DFT results

TcSr2O4 (001) (I4/mmm, #139), t_film = 6.4 Å | r2SCAN+rVV10 | DOS near EF (about ±0.2 eV) 0.344 states/eV per atom
IrTi2Ge2 (100) (P4/mnc, #128), t_film = 9.6 Å | PBEsol | DOS near EF (about ±0.2 eV) 0.644 states/eV per atom
CuCo4Sc5 (110) (P4/mmm, #123), t_film = 8.7 Å | optB88-vdW | DOS near EF (about ±0.2 eV) 0.911 states/eV per atom
GaZnIr2 (P4/mmm, #123) | r²SCAN | DOS near EF (about ±0.2 eV) 0.199 states/eV per atom | mean carrier speed at the Fermi energy 10.80 10⁵ m/s
dizirconium silicide (Zr2Si) (P-62m, #189), (10-10) facet, t_film = 12.7 Å | AM05 | DOS near EF (about ±0.2 eV) 0.919 states/eV per atom
RhTaZr2 (110) (P4/mmm, #123), t_film = 4.6 Å | r2SCAN+rVV10 | DOS near EF (about ±0.2 eV) 1.013 states/eV per atom
IrRu3 (100) (Imm2, #44), t_film = 6.8 Å | r²SCAN | DOS near EF (about ±0.2 eV) 1.246 states/eV per atom
Al4Ni2Co (R-3m, #166) | r2SCAN+rVV10 | DOS near EF (about ±0.2 eV) 0.216 states/eV per atom
Sc5CN4 (100) (I4/m, #87), t_film = 10.7 Å | r²SCAN | DOS near EF (about ±0.2 eV) 0.303 states/eV per atom
Ga2Cu4ZrSc (11-20) (P-6m2, #187), t_film = 6.2 Å | HSE06 | DOS near EF (about ±0.2 eV) 0.480 states/eV per atom
Ni3Ti2 (001) (Cmcm, #63), t_film = 8.5 Å | PBEsol | DOS near EF (about ±0.2 eV) 0.831 states/eV per atom
Pd2Mg5Sr (010) (Immm, #71), t_film = 4.1 Å | r²SCAN (remark: doubtful) | DOS near EF (about ±0.2 eV) 0.494 states/eV per atom
La4GeSb (001) (P2_1/m, #11), t_film = 8.6 Å | LDA | DOS near EF (about ±0.2 eV) 1.479 states/eV per atom
PdCo2Ge2 (P4/mbm), (100) surface, 10.2 Å film | LDA | DOS near EF (about ±0.2 eV) 0.803 states/eV per atom | degree of spin polarisation around EF -20.27 % | maximum local spin moment 1.222 Bohr magnetons
PdSrSi3 (I4mm, #107) | r2SCAN+SOC | DOS near EF (about ±0.2 eV) 0.317 states/eV per atom
InSc3Mg (001) (Cmcm, #63), t_film = 4.6 Å | vdW-DF-cx | DOS near EF (about ±0.2 eV) 1.490 states/eV per atom
Fe5Co2Pt2Ni (P4mm), (110) surface, 3.8 Å film | HSE06 | DOS near EF (about ±0.2 eV) 0.204 states/eV per atom | degree of spin polarisation around EF -7.57 % | maximum local spin moment 3.578 Bohr magnetons
Zn2Pt3V (P4/mmm, #123) | r2SCAN+SOC | DOS near EF (about ±0.2 eV) 0.496 states/eV per atom
Ir2Cr (P-62m, #189) | BLYP | DOS near EF (about ±0.2 eV) 0.953 states/eV per atom
hafnium monoboride (HfB) (Cmcm, #63), (001) facet, t_film = 11.2 Å | r2SCAN+SOC | DOS near EF (about ±0.2 eV) 0.513 states/eV per atom
RhU2C2 (001) (I4/mmm, #139), t_film = 12.3 Å | optB86b-vdW | DOS near EF (about ±0.2 eV) 1.671 states/eV per atom | degree of spin polarisation around EF 60.23 % | maximum local spin moment 1.225 Bohr magnetons
Ag5Pt6 (100) (C2/m, #12), t_film = 7.4 Å | r2SCAN+SOC | DOS near EF (about ±0.2 eV) 0.838 states/eV per atom
TlSe-type GaInSe2 (100), t_film = 12.1 Å | LDA | DOS near EF (about ±0.2 eV) 0.157 states/eV per atom
Pd6Pt2Nb (C2/m, #12) | r2SCAN+SOC | DOS near EF (about ±0.2 eV) 0.798 states/eV per atom